Within mBJ, Cd2STe in P-4m2 is found to have a calculated smallest direct gap of 1.648 eV.
Within PET-OMAD-S (machine-learned potential), intermetallic Li2AgIn in F-43m, cubic is found to have a bulk modulus of 49 GPa.
Within DFT (PBEsol), a 2D form of Ti2GeO2 is found to have a mean distance to the nearest neighbour of 1.973 Å, a height between the outermost atoms of 6.242 Å, a lattice constant a of 3.077 Å and a mean distance from the Ti site to its 2 nearest neighbours of 1.796 Å.
intermetallic Hf4Zr3Sn in Pmm2, orthorhombic was studied in DFT (PBEsol), where its formation energy equals -0.1 eV/atom.
the aluminum gallium nitride Al5GaN6 in P31m, trigonal (-1.5% uniaxial strain along [0001]) was studied in DFT (PBEsol), where its lattice constant a equals 5.427 Å, its lattice constant c equals 4.950 Å, its density equals 3.797 g/cm³, its mean distance to the nearest neighbour equals 1.892 Å, its shortest distance from Al to its first shell of neighbours equals 1.882 Å and its longest distance from Al to its first shell of neighbours equals 1.895 Å.
the yttrium scandium indium nitride Y6ScInN8 in C2/m, monoclinic was studied in DFT (PBEsol), where its mean electron effective mass equals 0.26 m_e.
Within PET-OMat-S (machine-learned potential), zinc tin trioxide in C2/m, monoclinic (+1.6% biaxial strain in the (100) plane) is found to have a volume of 13 Å³/atom.
the lead hafnium titanium oxide Pb3HfTi2O9 in P4mm, tetragonal was studied in DFT (PBE), where its mean electron effective mass equals 0.93 m_e.
Within DFT (PBEsol), the titanium tungsten oxide TiWO5 in Pmc2_1, orthorhombic (remark: doubtful) is found to have a hole mass (harmonic mean over directions) of 1.715 m_e.
Ba3B2As4 in P212121 (at 8 GPa) was studied in DFT-LDA (remark: doubtful: the gap is so narrow that the bands may be crossed or inverted), where its calculated smallest direct gap equals 0.334 eV.
Within GLLB-SC, the barium strontium magnesium antimonide BaSrMg4Sb4 in P-3m1, trigonal is found to have a hole mass (harmonic mean over directions) of 0.284 m_e.
Mg2Cd4ZnHgTe8 in Imm2, orthorhombic (+2% biaxial strain in the (001) plane) was studied in DFT (PBE), where its energy relative to the unstrained cell equals 3.250 meV/atom and its mean in-plane stress, positive in tension equals 0.735 GPa.
Within DFT (PBE), half-Heusler lanthanum platinum bismuthide is found to have a volume of 28 Å³/atom.
tungsten diarsenide in I4/mmm, tetragonal was studied in DFT-LDA, where its density of states within about 0.2 eV of the Fermi level equals 0.624 states/eV per atom and its mean Fermi velocity equals 5.664 10⁵ m/s.
Within PET-MAD-S 1.6 (machine-learned potential), SrAl2SnO6 in I-42m (at 2 GPa) is found to have a volume of 10 Å³/atom.
perovskite potassium magnesium trifluoride was studied in DFT (PBEsol), where its calculated band gap equals 7.1 eV.
Within PET-OMat-S (machine-learned potential), BeSc2P2S in P-6m2, hexagonal is found to have a volume of 21 Å³/atom.
Within bond-order (force field), the cadmium zinc telluride Cd3ZnTe4 in Cm, monoclinic (+3% biaxial strain in the (001) plane, other dimensions held) is found to have an energy relative to the unstrained cell of 15.68 meV/atom and a mean in-plane stress, positive in tension of 2.430 GPa.
the hafnium zirconium niobium nitride HfZrNb2N4 in P2/m, monoclinic was studied in DFT (PBEsol), where its density of states within about 0.2 eV of the Fermi level equals 0.347 states/eV per atom.
Within DFT-LDA, HgZn in P4/mmm is found to have a lowest optical phonon at the zone centre (negative if imaginary) of 64.93 cm⁻¹.
Within DFT (PBE), B1 aluminium nitride is found to have a lattice constant a of 4.069 Å, a density of 4.041 g/cm³, a mean distance to the nearest neighbour of 2.035 Å, a shortest distance from N to its first shell of neighbours of 2.035 Å and a longest distance from N to its first shell of neighbours of 2.035 Å. In experiments on it, a = 4.05 Å (rock-salt). In experiments on AlN (P63mc), the density is 3.3 g/cm³ (ceramic, AlN > 97%).
HfZrSi2O8 in I-4m2, tetragonal (at 10 GPa) was studied in DFT (PBEsol), where its volume equals 10 Å³/atom.
layered perovskite LiLaNb2O7 in I-4m2, tetragonal was studied in DFT-LDA, where its calculated smallest direct gap equals 1.775 eV.
InAl2NSb2 in I-4m2 was studied in DFT-LDA, where its formation energy equals -0.1 eV/atom.
the hafnium zirconium nitride HfZr3N4 in Pm-3m, cubic was studied in DFT-LDA, where its Poisson's ratio (Hill average) equals 0.254, its longitudinal speed of sound in a polycrystal equals 7.502 km/s, its transverse speed of sound in a polycrystal equals 4.309 km/s and its elastic Debye temperature equals 630.1 K.
Within rev-vdW-DF2, the cadmium zinc bromide CdZnBr4 in P2/m, monoclinic is found to have a formation energy of -1.1 eV/atom.
VHfAs2Cl2 in P2/m (at 0.5 GPa) was studied in DFT (PBEsol), where its net magnetic moment equals 0.2 μB/atom.
Within DFT (PBEsol), the strontium zirconium oxide Sr3Zr2O7 in I4/mmm, tetragonal is found to have a volume of 15 Å³/atom.
Within DFT (PBEsol), CuPt-ordered InGaSb2 in R3m, rhombohedral (-2.4% biaxial strain in the (0001) plane) is found to have a lowest optical phonon at the zone centre (negative if imaginary) of 32.15 cm⁻¹.
cadmium metastannate in C2/m, monoclinic was studied in DFT (PBEsol), where its lattice constant b equals 3.244 Å, its lattice constant c equals 7.378 Å, its density equals 6.805 g/cm³, its mean distance to the nearest neighbour equals 2.052 Å and its β of the conventional cell equals 106.6 °. Experimentally, CdSnO3 (perovskite type, Pnma) has a density of 7.615 g/cm³ (X-ray cell volume).
Within PET-OMat-S (machine-learned potential), Sn4GeSTe4 in R3m, rhombohedral is found to have a volume of 31 Å³/atom.
Within r2SCAN meta-GGA, B2 CoHf (remark: not the ground state) is found to have a calculated band gap of 0.0 eV.